First-principles data

Crystal; Space group; Case; Functional; Result; experimental value
In₂O₂(CO₃); Cm; -; hybrid DFT (HSE06); energy of formation -1.48 eV per atom; -
CsClF₂; P4/mmm; -; the Bethe-Salpeter equation (on r2SCAN's bands); "binding energy of the lowest singlet exciton by the Bethe-Salpeter equation 3.659 eV; height of the first bright exciton above the lowest singlet 2627 meV; separation of the lowest singlet from the first that isn't dark 2627 meV; total oscillator strength of the first bright exciton 0.20 per nm³; best-polarised oscillator strength of the first bright exciton 0.3 per nm³; height of the lowest singlet exciton above the lowest triplet 950.8 meV"; -
zavaritskite (BiOF); P4/nmm; -; r2SCAN+rVV10; "density 9.45 g/cm³; energy above competing phases -33 meV/atom; cohesive energy 4.11 eV/atom"; density 9.21 g/cm³ (zavaritskite, from X-ray cell)
Cu₂ZnAl; Pnma; -; a learned potential, Reuss's bound at 300 K, on a structure that the potential relaxed and DFT didn't; Reuss bulk modulus at 300 K by a learned potential 110.1 GPa; -
Li2PdIn; F-43m; -; isotropic Eliashberg theory in PBEsol; superconducting temperature by isotropic Eliashberg theory 0.1 K; -
WAlC₂; P-6m2; -; time-dependent r2SCAN; main peak of electron energy loss by TDDFT 24.6 eV; -
KHgBi; P63/mmc; -; r2SCAN+rVV10; volume 35.6 Å³ per atom; -
Tl5Se3; I4/m; -; DFT (r2SCAN); energy of formation -0.42 eV per atom; -
BaSrNCl; P2₁/m; -; r2SCAN+rVV10; energy of formation -1.70 eV per atom; -
Cs₃Na₂LiSb₂; P6₃/mmc; -; DFT (r2SCAN); calculated band gap 0.94 eV; -
CuZn₂GaS₄; Pmn2₁; temperature: 300; Boltzmann equation in PET-MAD, on a structure that the potential relaxed and DFT didn't; "mean lattice thermal conductivity at 300 K by the Boltzmann equation in a learned potential 12.53 W/(m K); lattice thermal conductivity in its best direction at 300 K by the Boltzmann equation in a learned potential 12.97 W/(m K); lattice thermal conductivity in its worst direction at 300 K by the Boltzmann equation in a learned potential 12.15 W/(m K); ratio of the best direction's lattice thermal conductivity to the worst's at 300 K by the Boltzmann equation in a learned potential 1.07; mean lattice thermal conductivity with one isotope of each element at 300 K by the Boltzmann equation in a learned potential 12.72 W/(m K); mean width of the phonons, as a share of their frequency, at 300 K by the Boltzmann equation in a learned potential 2.5 %"; -
Rb₂ZnS₂; Ibam; -; r2SCAN+rVV10; energy of formation -1.26 eV per atom; -